First-principles data

Ba31YO31N (space group C2/m, monoclinic) by r2SCAN0 → average volume per atom 21 A^3/atom
CsScTe2 (space group I-42d, tetragonal) by DFT (r2SCAN) → average volume per atom 46 A^3/atom
GaCrMo2O8 (space group Immm, orthorhombic) by r2SCAN+U → average volume per atom 11 A^3/atom
V8C3O (space group P2, monoclinic) by DFT (r2SCAN) → average volume per atom 11 A^3/atom